Calculated properties

tetragonal Be3CoS4 (space group I-42m) / r2SCAN / net magnetic moment μ 0.00 Bohr magnetons per atom
InS2Tl-II / r²SCAN+rVV10 / net magnetic moment μ 0.00 Bohr magnetons per atom
monoclinic CoIrSe3 (space group P21/c) / r²SCAN+rVV10 / net magnetic moment μ 0.00 Bohr magnetons per atom
Chevrel-phase Mo6S8Th / r2SCAN / net magnetic moment μ 0.00 Bohr magnetons per atom
tetragonal InLa2Ni2 (space group P4/mbm) / r2SCAN / net magnetic moment μ 0.00 Bohr magnetons per atom
Al4BCP (space group Imma) / r2SCAN / net magnetic moment μ 0.00 Bohr magnetons per atom
ilmenite-type GeMgO3 (space group R-3) / r2SCAN / net magnetic moment μ 0.00 Bohr magnetons per atom
HgZn2 (space group Fd-3m) / r²SCAN+rVV10 / net magnetic moment μ 0.00 Bohr magnetons per atom
orthorhombic Fe2Ga4GeZn (space group Pnnm) / r2SCAN / net magnetic moment μ 0.00 Bohr magnetons per atom
trigonal H2NiPt3 (space group P-3m1) / r2SCAN / net magnetic moment μ 0.00 Bohr magnetons per atom
tetragonal GaN6P3 (space group I-42d) / r2SCAN / net magnetic moment μ 0.00 Bohr magnetons per atom
trigonal In4LiSe5 (space group P-3m1) / r2SCAN / net magnetic moment μ 0.00 Bohr magnetons per atom
SrGa2As2O (space group R3m) / r²SCANh / net magnetic moment μ 0.00 Bohr magnetons per atom
Be3Ge2O7 (space group P21) / r2SCAN / net magnetic moment μ 0.00 Bohr magnetons per atom
orthorhombic Cs2GeMgTe4 (space group Fddd) / r²SCAN+rVV10 / net magnetic moment μ 0.00 Bohr magnetons per atom
α-PbF2 (space group Pnma) / r²SCAN+rVV10 / net magnetic moment μ 0.00 Bohr magnetons per atom
Al7BN8 (space group P3m1) / r2SCAN / net magnetic moment μ 0.00 Bohr magnetons per atom
Ag2ZnSiS4 (space group Pc) / r²SCAN+rVV10 / net magnetic moment μ 0.00 Bohr magnetons per atom
trigonal GeSiTe3 (space group P-31m) / r²SCAN+D4 / net magnetic moment μ 0.00 Bohr magnetons per atom
tetragonal Al2BeS4 (space group I-4) / r2SCAN / net magnetic moment μ 0.00 Bohr magnetons per atom
tetragonal Cu4MgNb2Te8 (space group I-42m) / r2SCAN / net magnetic moment μ 0.00 Bohr magnetons per atom
tetragonal ScNb2MoC3H (space group P4/mmm) / PBEsol / net magnetic moment μ 0.00 Bohr magnetons per atom
tetragonal InPb (space group I41md) / r2SCAN / net magnetic moment μ 0.00 Bohr magnetons per atom
HfTa2C2 (space group R-3m) / r2SCAN / net magnetic moment μ 0.00 Bohr magnetons per atom
cubic O12PbW4 (space group Im-3m) / r2SCAN / net magnetic moment μ 0.00 Bohr magnetons per atom
Pb6TeO6F6 (space group R-3) / r2SCAN / net magnetic moment μ 0.00 Bohr magnetons per atom
monoclinic SSe5Zr2 (space group Pm) / r²SCAN+rVV10 / net magnetic moment μ 0.00 Bohr magnetons per atom
rhombohedral LaPb2Se5SnTl (space group R3m) / r2SCAN / net magnetic moment μ 0.00 Bohr magnetons per atom
tetragonal AsGa2Si (space group P-4m2) / r2SCAN / net magnetic moment μ 0.00 Bohr magnetons per atom
tetragonal AlCu3S4 (space group I-42m) / r2SCAN / net magnetic moment μ 0.00 Bohr magnetons per atom
monoclinic As8Cd2Cl12Hg13 (space group P21/c) / r²SCAN+rVV10 / net magnetic moment μ 0.00 Bohr magnetons per atom
tetragonal Os4SnTa2Zn (space group P4/mmm) / HSE06 / net magnetic moment μ 0.00 Bohr magnetons per atom